Formula, Space group, Functional, Compression modulus [GPa]
rhombohedral ordered SnS1.25Se0.75, "R3m, #160", PET-OMat-S (machine-learned potential), 36
orthorhombic Nb8C3N3, "C222, #21", PET-OMAD-S (machine-learned potential), 253
Pd2PtAu2Ag, Amm2, PET-OMat-S (machine-learned potential), 151
PdPt3, Pm-3m, PBE, 230
tetragonal Mn2CoNi, "P4/mmm, #123", MACE-MPA-0 (machine-learned potential), 161
orthorhombic ordered In0.5Al0.5As0.75Sb0.25, "Amm2, #38", MACE-MPA-0 (machine-learned potential), 57
PdNiSi2, Pmn21, PET-OMat-S (machine-learned potential), 150
orthorhombic ordered Hg0.25Zn0.75S0.5Se0.5, "Amm2, #38", PET-OMat-S (machine-learned potential), 56
cubic La4AsN3, "Pm-3m, #221", PBE, 94
PbCdTe2, R-3m, PET-MAD-S 1.6 (machine-learned potential), 43
PtNi3GeSi3, Pm, PET-OMat-S (machine-learned potential), 157
monoclinic ScTaGa2Si2, "C2, #5", PET-OMAD-S (machine-learned potential), 121